Simulation summary

We ran PBE+U on FeSmB3O7 (Cmme) and found that its lattice constant a is 8.000 Å, its lattice constant b is 11.88 Å and its lattice constant c is 4.686 Å.

We ran PBE on Pd2CoCa2Sb4 (I4/mmm) and found that its lattice constant a is 4.466 Å and its lattice constant c is 41.53 Å.

When Li2ClF (P4/mmm) is calculated with PBE, the lattice constant a is 3.374 Å, the lattice constant c is 4.640 Å, the density is 2.149 g/cm³ and the mean distance to the nearest neighbour is 2.320 Å.

We ran PBEsol on AuLi2P (P63/mmc) and found that its lattice constant a is 4.232 Å, its lattice constant c is 7.727 Å, its density is 6.702 g/cm³, its mean distance to the nearest neighbour is 2.500 Å, its shortest distance from Au to its first shell of neighbours is 2.443 Å and its longest distance from Au to its first shell of neighbours is 2.443 Å.

When NiCoGeSi (P21) (under biaxial strain of -0.5% in the (010) plane) is calculated with PBE, the lattice constant a is 4.553 Å, the lattice constant b is 4.577 Å, the lattice constant c is 4.562 Å, the density is 7.628 g/cm³, the mean distance to the nearest neighbour is 2.367 Å and the shortest distance from Si to its first shell of neighbours is 2.353 Å.

When Sb2STe2 (R3m) is calculated with PBE+D3(BJ), the lattice constant a is 4.144 Å, the lattice constant c is 28.68 Å, the density is 6.198 g/cm³ and the mean distance to the nearest neighbour is 2.899 Å.

When CuO (P42/mmc) (under biaxial strain of -0.8% in the (001) plane) is calculated with r2SCAN, the lattice constant a is 2.875 Å, the lattice constant c is 5.166 Å, the density is 6.185 g/cm³, the mean distance to the nearest neighbour is 1.933 Å, the shortest distance from O to its first shell of neighbours is 1.933 Å and the longest distance from O to its first shell of neighbours is 1.933 Å. In experiments on unstrained CuO (tenorite, C2/c), the density is 6.4 g/cm³.

We ran PBEsol on Sn3Ag2Au (Fmm2) and found that its lattice constant a is 5.545 Å, its lattice constant b is 9.608 Å, its lattice constant c is 9.545 Å, its density is 10.04 g/cm³, its mean distance to the nearest neighbour is 2.837 Å and its shortest distance from Au to its first shell of neighbours is 2.844 Å.

When In2Sc2YN5 (R3m) is calculated with PBEsol, the lattice constant a is 3.294 Å, the lattice constant c is 39.42 Å, the density is 6.434 g/cm³, the mean distance to the nearest neighbour is 2.289 Å, the shortest distance from Sc to its first shell of neighbours is 2.248 Å and the longest distance from Sc to its first shell of neighbours is 2.300 Å.

When BiCa4As (I4mm) (P = 1.5 GPa) is calculated with PBEsol, the lattice constant a is 4.581 Å, the lattice constant c is 16.16 Å, the density is 4.349 g/cm³, the mean distance to the nearest neighbour is 3.041 Å, the shortest distance from Ca to its first shell of neighbours is 2.979 Å and the longest distance from Ca to its first shell of neighbours is 3.818 Å.

We ran PBEsol on Al2Zr4CN (P-3m1) (-1.5% strain applied along the [11-20] axis) and found that its lattice constant a is 3.256 Å, its lattice constant c is 14.43 Å, its density is 5.627 g/cm³, its mean distance to the nearest neighbour is 2.434 Å, its shortest distance from Al to its first shell of neighbours is 2.983 Å and its longest distance from Al to its first shell of neighbours is 3.256 Å.

We ran rVV10 on GeSb2SeTe3 (R3m) and found that its lattice constant a is 4.289 Å, its lattice constant c is 41.25 Å, its density is 5.896 g/cm³, its mean distance to the nearest neighbour is 2.972 Å, its shortest distance from Sb to its first shell of neighbours is 2.882 Å and its longest distance from Sb to its first shell of neighbours is 3.232 Å.

We ran PBEsol on GaNa2BC2 (P-6m2) (remark: doubtful) and found that its lattice constant a is 3.166 Å and its mean distance to the nearest neighbour is 2.124 Å.

When WN2 (P63/mmc) (-1.2% strain applied along the [0001] axis) is calculated with PBE, the lattice constant a is 2.944 Å, the lattice constant c is 7.701 Å, the density is 12.17 g/cm³, the mean distance to the nearest neighbour is 1.630 Å, the shortest distance from W to its first shell of neighbours is 2.096 Å and the longest distance from W to its first shell of neighbours is 2.096 Å. Experiment gives unstrained WN2 (hexagonal) a density of 7700 kg/m³, or 7.7 g/cm³.

We ran PBE on AlInSe3 (R-3c) (P = 8 GPa) and found that its lattice constant a is 6.618 Å, its lattice constant c is 16.67 Å, its density is 5.968 g/cm³, its mean distance to the nearest neighbour is 2.495 Å, its shortest distance from Al to its first shell of neighbours is 2.482 Å and its longest distance from Al to its first shell of neighbours is 2.482 Å.

We ran PBEsol on GeSiO4 (Cmmm) (under biaxial strain of +1.6% in the (001) plane) and found that its lattice constant a is 6.159 Å, its lattice constant b is 6.227 Å, its lattice constant c is 2.761 Å, its density is 5.166 g/cm³, its mean distance to the nearest neighbour is 1.819 Å and its shortest distance from Si to its first shell of neighbours is 1.795 Å.

When In2GaAlN4 (P3m1) (+1% biaxial strain in the (11-20) plane) is calculated with PBE, the lattice constant a is 3.387 Å, the lattice constant c is 11.17 Å, the density is 5.771 g/cm³, the mean distance to the nearest neighbour is 2.000 Å, the shortest distance from In to its first shell of neighbours is 2.128 Å and the longest distance from In to its first shell of neighbours is 2.222 Å.

We ran r2SCAN on Ti3ZrSi8 (Amm2) (+1.6% strain applied along the [010] axis) and found that its lattice constant a is 7.149 Å, its lattice constant b is 3.631 Å, its lattice constant c is 13.85 Å, its density is 4.245 g/cm³, its mean distance to the nearest neighbour is 2.512 Å and its shortest distance from Ti to its first shell of neighbours is 2.594 Å.

When Bi3V5O14 (Cm) is calculated with PBE+U, the lattice constant a is 9.221 Å, the lattice constant b is 14.69 Å, the lattice constant c is 5.231 Å and the β of the conventional cell is 98.40 °.

When 2H-SnS2 (-0.5% strain applied along the [1-100] axis) is calculated with PBE+D3(BJ), the lattice constant a is 3.655 Å, the lattice constant c is 5.809 Å, the density is 4.504 g/cm³, the mean distance to the nearest neighbour is 2.576 Å, the shortest distance from Sn to its first shell of neighbours is 2.576 Å and the longest distance from Sn to its first shell of neighbours is 2.583 Å. Experimentally, unstrained SnS2 (hexagonal, P-3m1) has a density of 4.5 g/cm³. Experimentally, unstrained SnS2 (trigonal, P-3m1) has a = 3.64, c = 5.87 Å.

When Zr3Si3N8 (R3) (+0.8% strain applied along the [0001] axis) is calculated with PBE, the lattice constant a is 9.276 Å, the lattice constant c is 6.801 Å, the density is 4.620 g/cm³, the mean distance to the nearest neighbour is 1.816 Å, the shortest distance from N to its first shell of neighbours is 1.714 Å and the longest distance from N to its first shell of neighbours is 1.984 Å.

We ran PBE on AlMnO3 (P-1) and found that its lattice constant a is 4.813 Å, its lattice constant b is 4.947 Å, its lattice constant c is 5.191 Å, its density is 4.471 g/cm³, its mean distance to the nearest neighbour is 1.874 Å and its shortest distance from Mn to its first shell of neighbours is 1.871 Å.

We ran PBEsol on HgNi (Pm-3m) and found that its lattice constant a is 3.098 Å, its density is 14.48 g/cm³ and its mean distance to the nearest neighbour is 2.683 Å. In the lab, HgNi (AuCu (L1_0) type, P4/mmm) shows a density of 15.4 g/cm³ (X-ray density, X-ray diffraction).

We ran PBE on Ti3Zr4HfSi8 (Pm) (under biaxial strain of -1.5% in the (001) plane) and found that its lattice constant a is 6.730 Å, its lattice constant b is 3.685 Å, its lattice constant c is 10.51 Å, its density is 5.811 g/cm³, its mean distance to the nearest neighbour is 2.536 Å and its shortest distance from Ti to its first shell of neighbours is 2.569 Å.